DFT results

## V_O plus 2 N replacing 2 neighboring O, near the a-ZrO₂/a-Al₂O₃ heterointerface, 0.1 Å from interface 1 on the amorphous Al₂O₃ side
HISS results
remark: one site in one model; the defect moves or rebonds away from this site; includes a wider rearrangement of the stack; the same calculation in HSE06 missed its lab check
E(0/-2) − EV, with EV of amorphous ZrO₂: 5.06 eV